Simulation summary

Na5Li3 in Im-3m; mBEEF; density of states within about 0.4 eV of the Fermi level: 0.425 states/eV per atom
RuCu4Al5 in Cm, neutral H interstitial, 30-atom cell; OFR2; density of states within about 0.4 eV of the Fermi level: 0.306 states/eV per atom
orthorhombic FeCoSi (iron cobalt silicide) in Pnma, gallium substitutional on silicon, with 12.5% gallium; HSE06; density of states within about 0.4 eV of the Fermi level: 0.211 states/eV per atom; spin polarisation near the Fermi level: -3.86 %; net spin moment of the cell: 33 μB; largest spin moment on one atom: 3.096 μB
MnAl in P4/mmm, In substituting for Al, 1 in 16; PBEsol; density of states within about 0.4 eV of the Fermi level: 0.594 states/eV per atom; spin polarisation near the Fermi level: -40.64 %; net spin moment of the cell: 36.41 μB; largest spin moment on one atom: 2.324 μB
rhombohedral intermetallic Sc3Pd2 in R-3, hafnium substitutional on scandium (10-fold site), 1-in-18 replacement; r2SCAN-L; density of states within about 0.4 eV of the Fermi level: 1.089 states/eV per atom
VCuAl in I4mm, neutral V-on-Al antisite, 27-atom cell; OFR2; density of states within about 0.4 eV of the Fermi level: 0.631 states/eV per atom
orthorhombic Sc2IrCrO8 (scandium iridium chromium oxide) in Cmmm, neutral chromium-on-scandium antisite defect, supercell size: 24 atoms; r2SCAN (remark: doubtful); density of states within about 0.4 eV of the Fermi level: 0.376 states/eV per atom; spin polarisation near the Fermi level: 55.16 %; net spin moment of the cell: 5.001 μB; largest spin moment on one atom: 1.989 μB
tetragonal intermetallic NbCoAl in I4mm, hafnium substitutional on niobium, 1-in-9 replacement; HSE06; density of states within about 0.4 eV of the Fermi level: 0.333 states/eV per atom; spin polarisation near the Fermi level: -8.23 %; net spin moment of the cell: 15.28 μB; largest spin moment on one atom: 1.810 μB
hexagonal Ti2InN (titanium indium nitride) in P6_3/mmc; r2SCAN+SOC; density of states within about 0.4 eV of the Fermi level: 0.508 states/eV per atom
C15 ScAl2 in Fd-3m, cadmium substitutional on aluminum, 1-in-16 replacement; LAK; density of states within about 0.4 eV of the Fermi level: 0.519 states/eV per atom
tetragonal intermetallic CoMg3In in P4/mmm; HSE06; density of states within about 0.4 eV of the Fermi level: 0.370 states/eV per atom; highest zone-centre vibration of the computed cell: 386.4 cm⁻¹
tetragonal ZrNi2Si2 (zirconium nickel silicide) in I4/mmm, ruthenium substitutional on silicon, 1-in-10 replacement; r2SCAN+rVV10+SOC; density of states within about 0.4 eV of the Fermi level: 0.578 states/eV per atom
monoclinic IrInO4 (iridium indium oxide) in P2/c, neutral indium-on-iridium antisite defect, supercell size: 24 atoms; PBEsol; density of states within about 0.4 eV of the Fermi level: 0.573 states/eV per atom
Mg2RhAl3 in R-3m; BEEF-vdW; density of states within about 0.4 eV of the Fermi level: 0.349 states/eV per atom
tetragonal Ti3Nb2C2N3 in I4/mmm; HISS; density of states within about 0.4 eV of the Fermi level: 0.296 states/eV per atom
hexagonal TaWV2S8 (tantalum tungsten vanadium sulfide) in P-6m2, neutral sulfur-on-vanadium antisite defect, supercell size: 36 atoms; rVV10; density of states within about 0.4 eV of the Fermi level: 0.400 states/eV per atom; spin polarisation near the Fermi level: -5.79 %; net spin moment of the cell: 4.352 μB; largest spin moment on one atom: 0.820 μB
InNiSb in F-43m; rVV10 (remark: doubtful); density of states within about 0.4 eV of the Fermi level: 0.361 states/eV per atom
monoclinic Hf7TaC6N2 in Cm, neutral carbon vacancy defect (site 4 of 6), supercell size: 48 atoms; PBEsol; density of states within about 0.4 eV of the Fermi level: 0.198 states/eV per atom
Sc3CuZn3Si2 in P31m, Sn substituting for Si, 1 in 6; r2SCAN+rVV10+SOC; density of states within about 0.4 eV of the Fermi level: 0.291 states/eV per atom
rhombohedral Pt3AuSb8 (platinum gold antimonide) in R-3, silicon substitutional on antimony (next to 1 Au, 2 Pt and 1 Sb), 1-in-16 replacement; HSE06; density of states within about 0.4 eV of the Fermi level: 0.193 states/eV per atom
hexagonal Nb2W5C7 (niobium tungsten carbide) in P-6m2, nitrogen substitutional on carbon (site 2 of 4), with 14.3% nitrogen; r2SCAN+SOC; density of states within about 0.4 eV of the Fermi level: 0.260 states/eV per atom
trigonal intermetallic CoAu2CuSn4 in P3m1, neutral tin vacancy defect (next to 3 Au and 3 Cu), supercell size: 32 atoms; r2SCAN+SOC; density of states within about 0.4 eV of the Fermi level: 0.516 states/eV per atom
La2Pt3InGe4 in P-4m2; PBEsol; density of states within about 0.4 eV of the Fermi level: 0.334 states/eV per atom
monoclinic intermetallic LaMn4Al8 in C2/m; r2SCAN (remark: not the ground state); density of states within about 0.4 eV of the Fermi level: 0.504 states/eV per atom; spin polarisation near the Fermi level: -39.30 %; largest spin moment on one atom: 3.088 μB